formula; theory; net magnetic moment [μB per atom]
calcium oxide; DFT-HSE06; 0.0